Simulation summary

According to HISS, $\mathrm{As_{Nb}}$ in cubic double perovskite Sr$_2$AlNbO$_6$ (1 in 4) has a theoretical widest gap near the Fermi level of 5.466 eV and a theoretical gap between filled and empty levels of 5.466 eV.

At the DFT-r2SCAN level, the (11-20) surface of MgGa [P-6m2] (4.7 Å film) shows a density of states within about 0.2 eV of the Fermi level of 0.369 states/eV per atom.

According to r²SCAN+rVV10, trigonal VWN$_2$ (vanadium tungsten nitride) [P3m1] has a density of states within about 0.4 eV of the Fermi level of 0.422 states/eV per atom.

At the DFT-HSE06 level, the (10$\bar{1}$0) trigonal La$_3$Te$_2$S surface [P$\bar{3}$m1] (11.2 Å film) shows a work function of 3.2 eV.

According to DFT (LDA), $\mathrm{Zn_{Cd}}$ in tetragonal CsAgCdTe$_2$ (cesium silver cadmium telluride) [I$\bar{4}$m2] (1 in 5) has a theoretical widest gap near the Fermi level of 0.741 eV and a theoretical gap between filled and empty levels of 0.741 eV.

At the DFT-PBEsol level, tetragonal MgPtGa$_3$ intermetallic [I4mm] shows a bulk modulus of 86 GPa.

At the DFT (LDA) level, the (010) surface of Cs2TiF4Cl2 [C2/m] (13.7 Å film) shows an ionization potential of 7.3 eV.

At the DFT-PBEsol level, B substituting for P in BaPdP [P213] (1 in 16) shows a density of states within about 0.4 eV of the Fermi level of 0.418 states/eV per atom.